Calculated properties

orthorhombic KCsSb3 [Fmmm, orthorhombic], neutral V_{K} center, 30-site supercell, all Δμ = 0 relative to the elemental phases / HSE (remark: doubtful: it includes the strain energy of another functional's geometry) / defect formation enthalpy ΔHf: 2.03 eV
beta-NiUO4, neutral V_{O} center (next to 1 Ni and 2 U), 24-site supercell, all Δμ = 0 relative to the elemental phases / HSE (remark: doubtful: it includes the strain energy of another functional's geometry) / defect formation enthalpy ΔHf: 4.61 eV
tetragonal Sr5SSe4 [I4/mmm, tetragonal], (100) face, 8.7-Å-thick slab / rMS-RPBEl (remark: doubtful: it includes the strain energy of another functional's geometry) / surface energy: 0.65 J m-2
Pd2Au8Ag [C2/m] / GGA-PBEsol / wavenumber of the lowest-lying optical phonon at the Brillouin zone centre (negative if imaginary): 65.18 1/cm